When AuAg3 in Pmm2 is calculated with DFT (PBEsol), the Hill shear modulus is 35.35 GPa, the isotropic Young's modulus in the Voigt–Reuss–Hill (VRH) scheme is 97.30 GPa, the isotropic Poisson ratio (VRH) is 0.376, the isotropic aggregate V$_{P}$ is 3.713 km/s, the transverse acoustic velocity v$_{T}$ in polycrystalline form is 1.654 km/s and the Debye temperature derived from elastic moduli is 217.3 K.